First-principles data

[RPBE on rescaled PBEsol geometries] hexagonal Ru (ruthenium metal) (space group P6_3/mmc), solute element Mo at the (0001)-oriented free surface, close-packed type A step with a fourfold microfacet, unreconstructed (01-19) vicinal slab, step types alternating between A and B, terraces of mean width 10.5 Å, 8.1 Å of step length per Mo atom (remark: not checked against measurements): energetic preference for the best step site over the best terrace site (positive for accumulation at steps) = 0.17 eV, change in step line energy upon Mo segregation from the terrace to the step edge = -20 meV/Å, log10 enrichment factor of the preferred step site over the preferred terrace site from dilute-limit Boltzmann statistics at 25 °C = 2.8, log10 enrichment factor of the preferred step site over the preferred terrace site from dilute-limit Boltzmann statistics at 200 °C = 1.8, log10 enrichment factor of the preferred step site over the preferred terrace site from dilute-limit Boltzmann statistics at 400 °C = 1.2
[RPBE on rescaled PBEsol geometries] Cu (space group Fm-3m), solute Al on the (100) surface, unreconstructed, with the step along [011], on the vicinal (9 -1 1) surface with terraces 11.4 Å wide, one Al per 7.6 Å of step (remark: not checked against measurements): energetic preference for the best step site over the best terrace site (positive for accumulation at steps) = 0.10 eV, change in step line energy upon Al segregation from the terrace to the step edge = -13 meV/Å, log10 enrichment factor of the preferred step site over the preferred terrace site from dilute-limit Boltzmann statistics at 25 °C = 1.7, log10 enrichment factor of the preferred step site over the preferred terrace site from dilute-limit Boltzmann statistics at 200 °C = 1.1, log10 enrichment factor of the preferred step site over the preferred terrace site from dilute-limit Boltzmann statistics at 400 °C = 0.8
[DFT (PBEsol)] cubic Mo (molybdenum) (space group Im-3m), solute element Ru at the (110)-oriented free surface, unreconstructed vicinal (5 4 -1) surface, steps along [1-11], terrace width 11.5 Å, one Ru atom per 8.1 Å of step length (remark: not checked against measurements): energetic preference for the best step site over the best terrace site (positive for accumulation at steps) = 0.18 eV, change in step line energy upon Ru segregation from the terrace to the step edge = -22 meV/Å, log10 enrichment factor of the preferred step site over the preferred terrace site from dilute-limit Boltzmann statistics at 25 °C = 3.0, log10 enrichment factor of the preferred step site over the preferred terrace site from dilute-limit Boltzmann statistics at 200 °C = 1.9, log10 enrichment factor of the preferred step site over the preferred terrace site from dilute-limit Boltzmann statistics at 400 °C = 1.3